{"compound": "beta-trisilicon tetranitride", "space_group": "P63/m", "system": "vanadium dopant on a Si site, total spin moment of 0 μB in the +1 charge state and 1 μB in the 0 charge state", "method": "HISS", "remark": "such barriers missed their lab check, and real ones can be far lower", "classical hole capture barrier at charge 0 from the configuration coordinate diagram [eV]": 0.05, "ΔEb for h⁺ capture (Marcus), initial charge state 0 [eV]": 0.04}
{"compound": "monoclinic hafnium dioxide", "system": "(F_{O}–V_{O}) defect complex, first O site 3-coordinate by Hf, mean 2.08 Å, second O site 3-coordinate by Hf, mean 2.08 Å, spin-only moments 0 μB (charge +3) and 1 μB (charge +2)", "method": "HSE06", "remark": "the pair isn't bound at some charges; the host also self-traps holes; such barriers missed their lab check, and real ones can be far lower", "classical hole capture barrier at charge +2 from the configuration coordinate diagram [eV]": 1.09, "ΔEb for h⁺ capture (Marcus), initial charge state +2 [eV]": 0.92}
{"compound": "3C-SiC", "space_group": "F-43m", "system": "vacancy of Si, net spin 0 μB at charge 0 and 1 μB at charge -1, in a metastable form at charge -1", "method": "HSE06", "remark": "the spin is unsure; may be a broken-symmetry spin state; such barriers missed their lab check, and real ones can be far lower", "classical electron capture barrier at charge 0 from the configuration coordinate diagram [eV]": 0.14, "Marcus activation energy for electron capture by the defect in charge state 0 [eV]": 0.14, "classical hole capture barrier at charge -1 from the configuration coordinate diagram [eV]": 1.95, "ΔEb for h⁺ capture (Marcus), initial charge state -1 [eV]": 1.75}
{"compound": "bixbyite In2O3", "space_group": "Ia-3", "system": "Cu on In's site, on the In site with 6 O neighbours at a mean 2.18 Å, net spin 2 μB at charge 0 and 1 μB at charge -1, in a metastable form at charge -1", "method": "HISS", "remark": "the host also self-traps holes; such barriers missed their lab check, and real ones can be far lower", "classical hole capture barrier at charge -1 from the configuration coordinate diagram [eV]": 0.19, "ΔEb for h⁺ capture (Marcus), initial charge state -1 [eV]": 0.12}
{"compound": "monoclinic gallia", "system": "Te_{O} defect, oxygen site having 3 gallium neighbours, mean distance 1.91 Å, excess of spin-up over spin-down worth 1 μB at charge +3 and 0 μB at charge +2", "method": "DD-r2SCAN", "remark": "one charge is never the lowest (negative U); such barriers missed their lab check, and real ones can be far lower", "classical electron capture barrier at charge +3 from the configuration coordinate diagram [eV]": 1.27, "Marcus activation energy for electron capture by the defect in charge state +3 [eV]": 1.07}
{"compound": "alpha-quartz silicon(IV) oxide", "space_group": "P3221", "system": "(Hf_{Si}–V_{O}) defect complex, total spin moment of 1 μB in the +1 charge state and 0 μB in the 0 charge state", "method": "DD-r2SCAN", "remark": "one charge is never the lowest (negative U); such barriers missed their lab check, and real ones can be far lower", "classical hole capture barrier at charge 0 from the configuration coordinate diagram [eV]": 1.65, "ΔEb for h⁺ capture (Marcus), initial charge state 0 [eV]": 1.09}
{"compound": "corundum (aluminium oxide)", "system": "P_{Al} defect, total spin moment of 1 μB in the -1 charge state and 0 μB in the -2 charge state", "method": "HSE06", "remark": "such barriers missed their lab check, and real ones can be far lower", "classical electron capture barrier at charge -1 from the configuration coordinate diagram [eV]": 0.02, "Marcus activation energy for electron capture by the defect in charge state -1 [eV]": 0.01}
{"compound": "Si (elemental silicon)", "system": "Mg_{Si} defect, total spin moment of 3 μB in the +1 charge state and 2 μB in the 0 charge state", "method": "HSE06", "remark": "the spin is unsure; from an extrapolated curve; such barriers missed their lab check, and real ones can be far lower", "classical electron capture barrier at charge +1 from the configuration coordinate diagram [eV]": 1.04, "classical hole capture barrier at charge 0 from the configuration coordinate diagram [eV]": 0.01}
{"compound": "monoclinic ZrO2", "space_group": "P21/c", "system": "Os on Zr's site, net spin 2 μB at charge +2 and 3 μB at charge +1", "method": "DD-r2SCAN", "remark": "a lower electronic state was found; the carrier changes its orbital on the way; the host also self-traps holes; from an extrapolated curve; such barriers missed their lab check, and real ones can be far lower", "classical hole capture barrier at charge +1 from the configuration coordinate diagram [eV]": 0.02}
{"compound": "zinc-blende Si0.5Ge0.5", "system": "V_{Ge} defect, ordered compound, not a random alloy, M_tot(q = 0) = 0 μB, M_tot(q = -1) = 1 μB", "method": "HISS", "remark": "the same atoms are lower as another defect; a lower electronic state was found; the spin is unsure; from an extrapolated curve; such barriers missed their lab check, and real ones can be far lower", "classical electron capture barrier at charge 0 from the configuration coordinate diagram [eV]": 0.24}
{"compound": "GaN (gallium mononitride)", "system": "Sb_{Ga} defect, total spin moment of 1 μB in the +1 charge state and 0 μB in the 0 charge state", "method": "HSE06", "remark": "one vibration describes it poorly; such barriers missed their lab check, and real ones can be far lower", "classical electron capture barrier at charge +1 from the configuration coordinate diagram [eV]": 0.04}
{"compound": "Ge (germanium)", "system": "Ta_{Ge} defect, total spin moment of 1 μB in the 0 charge state and 2 μB in the -1 charge state", "method": "HSE06", "remark": "such barriers missed their lab check, and real ones can be far lower", "classical electron capture barrier at charge 0 from the configuration coordinate diagram [eV]": 1.48, "Marcus activation energy for electron capture by the defect in charge state 0 [eV]": 1.45, "ΔEb for h⁺ capture (Marcus), initial charge state -1 [eV]": 0.72}
{"compound": "InGaZnO4", "space_group": "P2/m", "system": "vacancy of Ga, with its cations ordered, net spin 1 μB at charge -2 and 0 μB at charge -3", "method": "DD-r2SCAN", "remark": "one charge is never the lowest (negative U); the same atoms are lower as another defect; the carrier changes its orbital on the way; from an extrapolated curve; such barriers missed their lab check, and real ones can be far lower", "classical hole capture barrier at charge -3 from the configuration coordinate diagram [eV]": 0.37}